Calculated properties

Formula	System	Theory	Wiberg bond index between Mo and the carboxyl O of the ligand	Smallest Mo–O(water) Wiberg bond index (WBI)	Greatest Mo–O_w Wiberg index among the water ligands
[Mo(C3H2O4)(H2O)4]+ in aqueous media	octahedral, quartet, ligand bound by 2 carboxyl O; ligand, in any protonation state: malonate	ωB97M-V/SMD//B3LYP-D4 with no outer waters	0.51	0.31	0.35